First-principles data

(010)-oriented BaPtZn3 surface (space group Cmc21), slab thickness = 12.0 Å
functional: r2SCAN+SOC
remark: doubtful: it includes the strain energy of another functional's geometry
γ_surf: 0.6 J m⁻²

(0001)-oriented Au3Cu surface (space group P63/mmc), slab thickness = 11.7 Å
functional: r2SCAN+SOC
remark: doubtful: it includes the strain energy of another functional's geometry
γ_surf: 1.0 J m⁻²

(110)-oriented In2Ir surface (space group Fm-3m), slab thickness = 4.5 Å
functional: PBEsol
γ_surf: 1.1 J m⁻²

(100)-oriented RuW8 surface (space group I4/mmm), slab thickness = 9.4 Å
functional: r2SCAN
γ_surf: 4.2 J m⁻²

RuCo6 (space group R-3), (10-11) surface, 8.3 Å film
functional: r2SCAN
γ_surf: 2.7 J m⁻²

(10-10)-oriented CoGa3Zr2 surface (space group P63/mmc), slab thickness = 4.5 Å
functional: HSE06
remark: doubtful: it includes the strain energy of another functional's geometry
γ_surf: 1.3 J m⁻²

(100)-oriented CaFeMnSi2 surface (space group I-4m2), slab thickness = 7.7 Å
functional: PBEsol
γ_surf: 1.9 J m⁻²

Nb4CrN5 (space group I4/m), (110) surface, 9.7 Å film
functional: r2SCAN+rVV10
remark: doubtful: it includes the strain energy of another functional's geometry
γ_surf: 2.4 J m⁻²

NbSn2 (space group I4/mmm), (001) surface, 13.9 Å film
functional: PBEsol
γ_surf: 1.2 J m⁻²

HfAu5 (space group Cmmm), (010) surface, 12.0 Å film
functional: r2SCAN+SOC
remark: doubtful: it includes the strain energy of another functional's geometry
γ_surf: 1.1 J m⁻²

β-Nb2C (space group P-31m), (11-20) surface, 5.4 Å film
functional: HSE06
remark: doubtful: it includes the strain energy of another functional's geometry
γ_surf: 3.5 J m⁻²

FeZn (space group P4/mmm), (110) surface, 5.4 Å film
functional: PBEsol
γ_surf: 2.0 J m⁻²

(110)-oriented Mg2O7V2 surface (space group C2/m), slab thickness = 10.1 Å
functional: HSE06
γ_surf: 0.5 J m⁻²

(100)-oriented AlAu2Ti5 surface (space group I4/mmm), slab thickness = 8.0 Å
functional: r2SCAN
γ_surf: 1.8 J m⁻²

(100)-oriented AgBS2 surface (space group P21), slab thickness = 13.0 Å
functional: LDA
remark: doubtful: it includes the strain energy of another functional's geometry
γ_surf: 0.2 J m⁻²

(10-11)-oriented Au2Pd surface (space group R-3m), slab thickness = 8.6 Å
functional: EAM (force field)
γ_surf: 1.3 J m⁻²